DFT results

With r2SCAN meta-GGA, we obtain for the AgVTeO₅ (010) surface (space group #14) (outermost layer Ag (out of AgO), subsurface O (out of AgO), O, V, O, Te, O and O, from the bulk band edges) an electron affinity of 3.76 eV.
Calculations on the (001) surface of BeP2 (space group P41212) (ending in BeP over 2 P, from the bulk band edges) with HSE06 hybrid DFT yield an electron affinity of 3.71 eV.
Calculations on the (010) surface of Cu3PSe2S2 (space group Pmn21) (ending in Cu2S2 over CuPSe, from the bulk band edges) with HSE06 hybrid DFT yield an electron affinity of 3.85 eV.
Calculations on the Cu₂ZnSiSe₃S (111̄) surface (space group #8) (outermost layer Se, subsurface Si, from the bulk band edges) with HSE06 hybrid DFT yield an electron affinity of 4.25 eV.
With r2SCAN meta-GGA, we obtain for a (133̄) slab of lithium tin sulfide (Li₂SnS₃) (space group #15) (outermost layer Li₂SnS₃, subsurface Li₂SnS₃, from the bulk band edges) an electron affinity of 4.27 eV.
Calculations on the SbAsS₃ (102) surface (space group #62) (outermost layer half a layer of S, subsurface Sb, from the bulk band edges) with r2SCAN+rVV10 yield an electron affinity of 4.06 eV.
Calculations on a (010) slab of Ba₅Ru₂O₉(O₂) (space group #15) (outermost layer Ba (out of Ba₃Ru₂), subsurface O, 4 O, Ba₂Ru₂ (out of Ba₃Ru₂) and 2 O, from the bulk band edges) with HSE06 hybrid DFT yield an electron affinity of 1.53 eV.
Calculations on a (114̄) slab of titanium vanadium oxide (Ti₃V₂O₉) (space group #15) (outermost layer 2 O (out of Ti₂O₉), subsurface Ti₂O₇ (out of Ti₂O₉) and Ti₂V₄, from the bulk band edges) with r2SCAN+U yield an electron affinity of 4.42 eV.
Calculations on the ordered Mg₀.₂Hg₀.₈S (112̄0) surface (space group #156) (outermost layer MgHg₄S₅, subsurface MgHg₄S₅, from the bulk band edges) with HSE06 hybrid DFT yield an electron affinity of 4.98 eV.
Calculations on the C₃₀H₂₈CuN₈O₆S₂ (010) surface (space group #2) (outermost layer S, subsurface H, from the bulk band edges) with HSE06 hybrid DFT yield an electron affinity of 3.87 eV.
Calculations on the layered perovskite Sr₂TiO₄ (110) surface (outermost layer half a layer of O, subsurface Sr₂TiO₂, from the bulk band edges) with r2SCAN meta-GGA yield an electron affinity of 3.37 eV.
With r2SCAN+U, we obtain for the (100) surface of CrAsO4 (space group Imma) (ending in 2 O (out of 3 O) over 2 O, Cr2As2, 2 O, 3 O and CrAsO2, from the bulk band edges) an electron affinity of 4.57 eV.